Computed values

[DFT (r2SCAN)] TaMoCo10 [R-3]: magnetization M = 1.10 μ_B/atom
[DFT-PBEsol] Nb₂MoIrO₈ [No. 44]: formation energy per atom = -2.10 eV per atom
[DFT (r2SCAN)] Fe₂CoPt₃ [No. 65], external pressure of 10 GPa: lattice constant a = 3.782 angstrom, b-axis lattice constant = 11.38 angstrom, unit-cell edge length c = 7.360 angstrom, density ρ = 15.86 g cm⁻³, mean nearest-neighbour (NN) spacing = 2.627 angstrom, distance from platinum to the closest atom in its first coordination shell = 2.615 angstrom
[DFT (r2SCAN)] TiNbInC [No. 164], cell parameters taken from HfNbInC: density of states within about 0.2 eV of the Fermi energy = 0.349 states/eV per atom, modulus of rigidity (Hill average) = 85.12 GPa, polycrystalline Young's modulus (Hill) = 199.8 GPa, elastic constant C11 = 231.7 GPa, elastic constant C12 = 41.19 GPa, elastic constant C13 = 44.46 GPa
[EV93] La₂AgAs₂O [No. 12], cell parameters taken from La₂AgP₂O: calculated Eg^dir = 0.309 eV
[DFT (LDA)] SiPd₂ [No. 139], shear strain of +2.25% between the [100] and [001] directions: density of states within about 0.2 eV of the Fermi energy = 0.361 states/eV per atom
[DFT-PBEsol] In2GaS [Cmcm], -2% biaxial strain in the (010) plane: cell volume per atom = 21.5 A^3/atom
[PET-OMat-S (machine-learned potential)] alpha-MnSO₄, (001)-plane biaxial strain: -2.4% (remark: without LO-TO splitting): highest-frequency Γ mode without LO–TO splitting = 1176 cm^-1
[SG4] Sb2Ga2STe5 [Cm] (remark: doubtful: it includes the strain energy of another functional's geometry): formation energy per atom = -0.05 eV per atom
[PET-OMAD-S (machine-learned potential)] CsCuBr₂ [No. 129] (remark: without LO-TO splitting): highest-frequency Γ mode without LO–TO splitting = 189 cm^-1
[OFR2] MgAg₅ [No. 189]: formation energy per atom = -0.09 eV per atom
[MGGAC] Co2Au3In2Bi [Pmm2]: magnetization M = 0.41 μ_B/atom